DFT results

crystal & space group & method & niobium 4d occupation number per atom & EF-referenced center of mass of the occupied Nb 4d partial DOS [eV] & chromium 3d occupation number per atom & EF-referenced center of mass of the occupied Cr 3d partial DOS [eV] & silicon 3p occupation number per atom & EF-referenced center of mass of the occupied Si 3p partial DOS [eV] \\
\hline
orthorhombic Cr8Nb3Si8 & Pnma, orthorhombic & DFT (r2SCAN) & 4.5 & -2.89 & 5.2 & -2.33 & 2.8 & -4.01 \\